## MgMn2I6 [C2/m]
r2SCAN+U+rVV10 results
electron effective mass: 1.50 m₀

## Sr$_{5}$Si$_{2}$N$_{6}$ [No. 12]
r²SCAN results
electron effective mass: 0.47 m₀

## C$_{12}$H$_{14}$N$_{2}$O$_{2}$S$_{4}$ [No. 14]
r2SCAN+rVV10 results
electron effective mass: 2.10 m₀

## Rb$_{2}$CdNiF$_{6}$ [No. 225]
r2SCAN+U results
electron effective mass: 0.50 m₀